Calculated properties

DFT-PBEsol predicts that Mg2Co (P6222) has a density of states within about 0.4 eV of the Fermi energy of 0.640 states/eV per atom, a spin polarization near the Fermi level of -30.61 % and a largest atomic spin magnetic moment of 1.129 Bohr magnetons.
DFT-PBE gives the (010) facet of orthorhombic PtSi (Pnma) (7.2 Å film) a density of states within about 0.4 eV of the Fermi energy of 0.395 states/eV per atom.
DFT-PBEsol gives Ag4 Li3 Zn1 (Im-3m) a density of states within about 0.4 eV of the Fermi energy of 0.292 states/eV per atom.
DFT (LDA) predicts that Zr substituting for Ti (site 1 of 3) in Ti5CN4 (R-3m) (20% Zr) has a density of states within about 0.4 eV of the Fermi energy of 0.344 states/eV per atom.
optB88-vdW gives Sn substituting for Al (next to 2 Co and 6 Ni) in CoNi2Al3 (P-3m1) (1 in 18) a density of states within about 0.4 eV of the Fermi energy of 0.570 states/eV per atom.
DFT-PBE predicts that Ge4 Si2 W3 (Fmm2) has a density of states within about 0.4 eV of the Fermi energy of 0.232 states/eV per atom and an energy of mixing ΔE_mix (reference states: WSi2 and WGe2, both in space group I4/mmm) of 23.78 meV per atom.
DFT-PBEsol gives Au substituting for Ag in alpha′-Ag3In (Pm-3m) (1 in 24) (remark: doubtful) a density of states within about 0.4 eV of the Fermi energy of 0.313 states/eV per atom.
r²SCAN+SOC gives a neutral Hf vacancy (next to 3 C and 3 N) in ordered Hf1.5Ti1.5CN2 (Cm) (36-atom cell) a density of states within about 0.4 eV of the Fermi energy of 0.237 states/eV per atom.
optB88-vdW predicts that a neutral Ta vacancy in Mo1 S3 Ta1 Te1 (P3m1) (24-atom cell) has a density of states within about 0.4 eV of the Fermi energy of 0.380 states/eV per atom.
DFT-PBE gives HfMoCN (P3m1) a density of states within about 0.4 eV of the Fermi energy of 0.375 states/eV per atom.
r²SCAN+SOC predicts that Mo1 N3 Nb2 (Cmcm) has a density of states within about 0.4 eV of the Fermi energy of 0.327 states/eV per atom.
DFT-PBE predicts that ordered WGe0.4Si1.6 (C2/m) has a density of states within about 0.4 eV of the Fermi energy of 0.169 states/eV per atom.
DFT (r2SCAN) predicts that a neutral Mo vacancy in ordered W0.5Mo0.5P1.5As0.5 (Cm) (36-atom cell) has a density of states within about 0.4 eV of the Fermi energy of 0.222 states/eV per atom.
AM05 predicts that Al6 Mo1 Ti1 (C2/m) has a density of states within about 0.4 eV of the Fermi energy of 0.317 states/eV per atom.
DFT (r2SCAN) predicts that O substituting for N (next to 6 W) in Ta2W3CN4 (P-6m2) (25% O) has a density of states within about 0.4 eV of the Fermi energy of 0.307 states/eV per atom.
DFT (LDA) predicts that a neutral Y interstitial in YB6 (Pm-3m) (28-atom cell) has a density of states within about 0.4 eV of the Fermi energy of 0.166 states/eV per atom.
PBE+D3(BJ) gives C2 Ga13 (R-3m) (remark: doubtful) a density of states within about 0.4 eV of the Fermi energy of 0.251 states/eV per atom.
DFT (r2SCAN) gives W substituting for Ti (site 2 of 3) in Si4 Ta1 Ti3 (Pmmm) (1 in 12) a density of states within about 0.4 eV of the Fermi energy of 0.525 states/eV per atom.
DFT (LDA) gives MgAl (Pmma) a density of states within about 0.4 eV of the Fermi energy of 0.391 states/eV per atom and a ΔE_mix vs. P63/mmc Mg and P63/mmc Al of -10.33 meV per atom.
DFT-PBEsol gives C7 Nb1 Ta6 (Immm) a density of states within about 0.4 eV of the Fermi energy of 0.318 states/eV per atom.
TPSS gives N2 Sc1 Ti1 (Pmmn) a density of states within about 0.4 eV of the Fermi energy of 0.299 states/eV per atom.
r²SCAN+D3(BJ) predicts that O substituting for C (next to 4 Hf and 2 Ta) in HfTa2C3 (I4/mmm) (1 in 15) has a density of states within about 0.4 eV of the Fermi energy of 0.253 states/eV per atom.
DFT (r2SCAN) predicts that Ga3 K1 Na1 (I4/mmm) has a density of states within about 0.4 eV of the Fermi energy of 0.133 states/eV per atom and a maximum zone-centre phonon frequency ω_max of the modelled cell of 307.2 cm^-1.
SCAN gives a neutral Cu vacancy in Al8 Cu4 Y1 (Immm) (26-atom cell) a density of states within about 0.4 eV of the Fermi energy of 0.264 states/eV per atom.
DFT-PBEsol predicts that Li substituting for Ag in Ag1 Cu1 In4 (I422) (1 in 4) has a density of states within about 0.4 eV of the Fermi energy of 0.373 states/eV per atom.
DFT-PBEsol predicts that Co3S4 (Fd-3m) has a density of states within about 0.4 eV of the Fermi energy of 0.596 states/eV per atom.
AM05 predicts that Co7 Ge6 Hf4 (Im-3m) has a density of states within about 0.4 eV of the Fermi energy of 0.451 states/eV per atom.
DFT (r2SCAN) gives a neutral native Ga interstitial in ordered In0.4Ga0.6Sb (Cm) (30-atom cell) a density of states within about 0.4 eV of the Fermi energy of 0.196 states/eV per atom.
DFT (r2SCAN) gives Sn substituting for Ge (next to 6 Pd and 3 Ti) in Ge1 Pd1 Ti1 (P-62m) (1 in 9) a density of states within about 0.4 eV of the Fermi energy of 0.590 states/eV per atom.
DFT (LDA) gives Co12 Fe1 Ir1 (R-3) a density of states within about 0.4 eV of the Fermi energy of 1.421 states/eV per atom, a spin polarization near the Fermi level of -24.90 % and a largest atomic spin magnetic moment of 2.428 Bohr magnetons.
DFT (LDA) predicts that In1 Sn3 (I4/mmm) has a density of states within about 0.4 eV of the Fermi energy of 0.491 states/eV per atom.
LAK predicts that a neutral C vacancy (site 4 of 5) in C5 Hf1 Ta3 W1 (Cm) (30-atom cell) has a density of states within about 0.4 eV of the Fermi energy of 0.290 states/eV per atom.